Calculated properties

Within an optimally tuned hybrid (PBE-based), InP (indium phosphide) is found to have a short-range HFX fraction αSR (tuned) of 21.8 % and a mean-square spread of the Wannier orbital chosen for optimal tuning of 3.82 Å².